DFT results

C20H10N4O2 (P-1), P = 1 GPa | HSE06+D3(BJ) | mean electron effective mass 1.74 electron masses
tialite (TiAl2O5) | DFT-r2SCAN | mean electron effective mass 2.58 electron masses